{"formula": "Ti2NiAl8", "sg": "P4/mmm", "case": "on the lattice of Zr2NiAl8", "xc": "PBEsol", "density of electronic states g(E) within roughly 0.4 eV on either side of the Fermi level [states/eV per atom]": 0.525}
{"formula": "Ba2SrSi6", "sg": "R-3", "xc": "LDA", "density of electronic states g(E) within roughly 0.4 eV on either side of the Fermi level [states/eV per atom]": 0.317, "G_Hill [GPa]": 41.42, "Young's modulus (Voigt–Reuss–Hill average) [GPa]": 101.4, "Γ-point frequency of the computational cell's topmost phonon branch [1/cm]": 421.8, "mixing energy relative to BaSi2 and SrSi2 in the P-3m1 structure [meV atom⁻¹]": 6.249, "Voigt-Reuss-Hill Poisson ratio ν_VRH": 0.224}
{"formula": "Nb7MoC4", "sg": "P3m1", "xc": "HSE06", "density of electronic states g(E) within roughly 0.4 eV on either side of the Fermi level [states/eV per atom]": 0.317, "mixing energy relative to Mo2C and Nb2C in the P-3m1 structure [meV atom⁻¹]": -5.830}
{"formula": "YScTe", "sg": "P4/nmm", "xc": "LDA", "density of electronic states g(E) within roughly 0.4 eV on either side of the Fermi level [states/eV per atom]": 0.872}
{"formula": "CuAgBr2Cl2", "sg": "C2", "xc": "r2SCAN+D3(BJ)", "remark": "not the ground state", "density of electronic states g(E) within roughly 0.4 eV on either side of the Fermi level [states/eV per atom]": 0.355, "electron spin polarization in an energy window around EF [%]": 0.30, "highest spin magnetic moment among all atomic sites [μ_B]": 0.567}
{"formula": "CaAgIn2", "sg": "Cmcm", "xc": "r2SCAN+SOC", "density of electronic states g(E) within roughly 0.4 eV on either side of the Fermi level [states/eV per atom]": 0.311}
{"formula": "Ni5AuSn6", "sg": "R-3", "case": "-2.25% biaxial strain in the (0001) plane", "xc": "PBEsol", "density of electronic states g(E) within roughly 0.4 eV on either side of the Fermi level [states/eV per atom]": 0.471, "elastic strain energy [meV atom⁻¹]": 10.18, "avg. in-plane stress (+ = tension) [GPa]": -3.980}
{"formula": "Ga5AlP3Sb3", "sg": "P3m1", "case": "on the lattice of Ga5AlP3As3", "xc": "PBEsol", "density of electronic states g(E) within roughly 0.4 eV on either side of the Fermi level [states/eV per atom]": 0.076}
{"formula": "MgSc4Zr", "sg": "P4/mmm", "xc": "vdW-DF2", "density of electronic states g(E) within roughly 0.4 eV on either side of the Fermi level [states/eV per atom]": 1.558}
{"formula": "Mg2AgZnHg2", "sg": "C2/m", "xc": "PBEsol+D3", "density of electronic states g(E) within roughly 0.4 eV on either side of the Fermi level [states/eV per atom]": 0.285}
{"formula": "CrMoNi8", "sg": "P4/m", "xc": "HSE06", "density of electronic states g(E) within roughly 0.4 eV on either side of the Fermi level [states/eV per atom]": 0.631, "G_Hill [GPa]": 91.00, "Young's modulus (Voigt–Reuss–Hill average) [GPa]": 242.6, "Γ-point frequency of the computational cell's topmost phonon branch [1/cm]": 280.5, "mixing energy relative to MoNi4 and CrNi4 in the I4/m structure [meV atom⁻¹]": 4.909, "Voigt-Reuss-Hill Poisson ratio ν_VRH": 0.333}
{"formula": "TaNbAu10", "sg": "C2/m", "xc": "LDA", "density of electronic states g(E) within roughly 0.4 eV on either side of the Fermi level [states/eV per atom]": 0.703}
{"formula": "CaAl2PtPb", "sg": "Fmm2", "xc": "r2SCAN", "density of electronic states g(E) within roughly 0.4 eV on either side of the Fermi level [states/eV per atom]": 0.316, "Γ-point frequency of the computational cell's topmost phonon branch [1/cm]": 362.4}
{"formula": "Ti2CN", "sg": "P3m1", "xc": "rev-vdW-DF2", "density of electronic states g(E) within roughly 0.4 eV on either side of the Fermi level [states/eV per atom]": 0.317}
{"formula": "LaYBi2", "sg": "C2/m", "xc": "HSE06", "density of electronic states g(E) within roughly 0.4 eV on either side of the Fermi level [states/eV per atom]": 0.106}
{"formula": "NiCoS2", "sg": "P-4m2", "case": "+1% uniaxial strain along [100]", "xc": "optB88-vdW", "density of electronic states g(E) within roughly 0.4 eV on either side of the Fermi level [states/eV per atom]": 1.037, "highest spin magnetic moment among all atomic sites [μ_B]": 1.253}